Simulation summary

With DFT-r2SCAN, we obtain for CePd₆Cd [No. 123] a Drude plasma energy ħΩ_p of 3.16 eV, an RMS Fermi velocity of 5.32 ×10⁵ m/s, a ρ_0λ product of 28.1 ×10⁻¹⁶ Ω m², a minimum unscreened plasma frequency of 2.94 eV, a largest principal plasma frequency of 3.27 eV and a ρλ product along the best axis of 26.7 ×10⁻¹⁶ Ω m².
Calculations on Sr₂Rh [No. 62] with DFT-r2SCAN yield a Drude plasma energy ħΩ_p of 2.65 eV, an RMS Fermi velocity of 3.73 ×10⁵ m/s, a ρ_0λ product of 27.8 ×10⁻¹⁶ Ω m², a minimum unscreened plasma frequency of 2.22 eV, a largest principal plasma frequency of 3.16 eV and a ρλ product along the best axis of 20.0 ×10⁻¹⁶ Ω m².